## surface reaction SiBr3I(a) → SiBr3(a) + I(a) on the Si termination of hexagonal MoSi2(10-11)
r2SCAN+rVV10//rev-vdW-DF2 results
remark: not checked against measurements; the surface itself rearranges
reaction energy relative to isolated adsorbed species, without coadsorbate interactions: -1.38 eV